Computed values

Al (Fm-3m), Ca diffusing by the vacancy mechanism, on the Al sublattice, in a pair with one Al vacancy | r²SCAN | Ca magnetic moment at the saddle point: 0 Bohr magnetons | relaxation volume at the saddle point: 16.6 Å^3 | minimum Ca-Al distance at the transition state: 2.89 Å